CoFeS₂ (cobalt iron sulfide) (space group No. 49)
functional: r2SCAN+rVV10
E_f: -0.43 eV atom⁻¹

MgAl₂SiN₄ (space group No. 7)
functional: r²SCAN
E_f: -1.47 eV atom⁻¹

ZrSeS (space group P3m1)
functional: r²SCAN
r2SCAN electronic dielectric constant: 9.50

ordered Cs₀.₇₅Li₀.₂₅Pb (space group No. 63)
functional: r²SCAN
magnetic moment: 0.00 Bohr magnetons per atom

Sr₃CaSiI₄ (space group No. 12)
functional: HSE06
computed lowest direct bandgap: 0.87 eV

Bi₃O₄Br (space group No. 13)
functional: r2SCAN+rVV10
magnetic moment: 0.00 Bohr magnetons per atom

Zr₅V₂H₁₃ (zirconium vanadium hydride) (space group No. 119)
functional: r²SCAN
computed band gap: 0.00 eV

CdCr₈Ge₃S₁₆ (space group No. 115)
functional: r²SCAN
maximum local magnetic moment: 2.87 μ_B
μ0M: 0.51 T
Fermi-level spin polarization magnitude: 100 %
FM stabilisation energy against the most favourable competing order: 5 meV per magnetic atom